## Sc3S4 in I4/mmm
DFT (PBEsol) results
enthalpy of formation: -2.01 eV atom⁻¹

## ordered Mg0.75Zn0.25O in P-6m2
DFT-LDA results
V/N: 10.7 Å3/atom

## BiSbTi4O11 in Cm
MACE-MPA-0 (machine-learned potential) results
V/N: 12.7 Å3/atom

## BaCu2GeSe4 in I222, +0.75% biaxial strain in the (001) plane
HSE06 hybrid DFT results
V/N: 26.6 Å3/atom

## SnPtO4 in I4_1md
r2SCAN meta-GGA results
V/N: 11.5 Å3/atom

## hexagonal CdTe, +3% shear strain between [11-20] and [1-100]
r2SCAN meta-GGA results
E(ε) − E(0): 1.297 meV/atom
shear stress τ: 0.400 GPa

## ordered Li3As0.5Sb0.5 in P-6m2
DFT (PBEsol) results
enthalpy of formation: -0.66 eV atom⁻¹

## BaSrAlTaO6 in F-43m
DFT (PBEsol) results
remark: doubtful
harmonic mean of the directional hole effective masses: 1.137 m0

## ordered AuAl0.5Ga0.5S0.5Se1.5 in P1
DFT (PBEsol) results
mean separation ⟨d⟩ between aluminum and its 4 closest neighbors: 2.393 Å

## Nb2MoAlC2 in P6_3mc
r2SCAN meta-GGA results
D(E) averaged from about 0.4 eV below to about 0.4 eV above EF: 0.388 states/eV per atom

## cubic perovskite BaMoO3, -2% uniaxial strain along [111]
DFT (PBEsol) results
D(E) averaged from about 0.2 eV below to about 0.2 eV above EF: 0.361 states/eV per atom
E(ε) − E(0): 3.918 meV/atom
σ (uniaxial, tension positive): -4.736 GPa

## GaB2NSb2 in P3m1
r2SCAN meta-GGA results
density ρ: 5.921 g cm⁻³
average distance from each atom to its closest neighbor: 1.992 Å
lattice parameter along the a axis: 3.579 Å
c: 8.822 Å
average Sb-site bond length (first coordination sphere): 2.245 Å